{"formula": "Sr₂ZnPAs (110)", "sg": "Cmc2₁", "case": "t_film = 8.2 Å", "xc": "PBEsol", "calculated minimum direct energy gap [eV]": 1.126}
{"formula": "4H-ZnS", "xc": "PBEsol", "unit cell dimension a [Å]": 3.786, "c-axis length [Å]": 12.40, "D_calc [g/cm^3]": 4.205, "mean distance to the closest neighbouring atom [Å]": 2.320, "average distance from Zn to its 4 nearest neighbors [Å]": 2.321, "experiment": "a = 3.82, c = 12.48 Å (4H); ZnS (wurtzite, P63mc): density = 4 g/cm³"}
{"formula": "Pt₂B", "sg": "P6₃/mmc", "case": "Ag atom occupying a Pt lattice site (Ag_Pt), 1 of 16 replaced", "xc": "vdW-DF-cx", "average DOS within approximately ±0.4 eV of the Fermi level [states/eV per atom]": 0.465}
{"formula": "Pd4AuSn", "sg": "C2/m", "case": "(110) surface, 14.2 Å film", "xc": "HSE06", "average DOS within approximately ±0.2 eV of the Fermi level [states/eV per atom]": 0.316}
{"formula": "ZrPd2Cu", "case": "(100) film, about 8 Å thick ({110} on the underlying tetragonal axes), with Au for the outermost Cu", "xc": "r2SCAN", "average DOS within approximately ±0.2 eV of the Fermi level [states/eV per atom]": 0.814}
{"formula": "TaNbCr2Mo8", "sg": "C2/m", "xc": "PET-OMat-S (machine-learned potential)", "formation enthalpy [eV/atom]": 0.01}
{"formula": "Cd3Zn3SeTe5", "sg": "P3m1", "case": "neutral Te vacancy (site 4 of 5), 36-atom cell, from the pure elements", "xc": "r2SCAN", "formation energy [eV]": 2.57}
{"formula": "La₄Zn₄Al₃In", "sg": "Pm", "xc": "MACE-MPA-0 (machine-learned potential)", "volume per atom [Å³/atom]": 24.1}
{"formula": "V₄Al₅Ga", "sg": "P-1", "xc": "v2-sregTM", "average DOS within approximately ±0.4 eV of the Fermi level [states/eV per atom]": 0.464}
{"formula": "Cd₃Zn₂Te₅", "sg": "I-4m2", "xc": "PET-MAD-S 1.6 (machine-learned potential)", "G_Hill [GPa]": 17.03, "E_VRH [GPa]": 44.91, "elastic constant C11 [GPa]": 67.64, "elastic constant C12 [GPa]": 20.65, "elastic constant C13 [GPa]": 34.39, "elastic constant C33 [GPa]": 57.81}
{"formula": "Sr₃CaZn₂ (110)", "sg": "P4mm", "case": "t_film = 10.9 Å", "xc": "HSE06", "average DOS within approximately ±0.2 eV of the Fermi level [states/eV per atom]": 0.832}
{"formula": "W₂IrCo", "sg": "P4/mmm", "case": "neutral Ir-site vacancy (V_Ir), calculated in a cell of 32 atoms", "xc": "HSE06", "average DOS within approximately ±0.4 eV of the Fermi level [states/eV per atom]": 0.486}